Computed values

Q: What does r²SCAN give for PuAl2 (space group Cmmm)?
A: The density of states within about 0.4 eV of the Fermi level is 0.951 states/eV per atom and the largest spin moment on one atom is 5.152 μB.